PBEsol on rescaled r2SCAN geometries gives the V_Al–Cl complex in AlSc [Pm$\bar{3}$m] (relative to the vacancy-free host, Cl adjacent to 1 Al and 4 Sc, HCl as Cl source and H$_2$ as by-product, pure Al as reservoir for the removed Al) (remark: not checked against measurements) a dissolution energy neglecting zero-point vibrations of 1.12 eV and a dissolution energy with r2SCAN zero-point correction of 1.12 eV.
PBE0-D3(BJ) on r2SCAN+rVV10 geometries gives one Ne atom in amorphous SiOCN (hydrogen content 11 at.%, cell composition Si$_{40}$O$_{40}$N$_{18}$C$_{10}$H$_{14}$) (most stable site in a single supercell, center 2.91 Å from the nearest unperturbed host atom, shortest guest–host distance d(Ne–H) = 2.91 Å) (remark: not checked against measurements; the glass is a bond-switching model) a gas insertion energy E$_{ins}$ (w.r.t. the free gas, negative for binding) of -0.09 eV.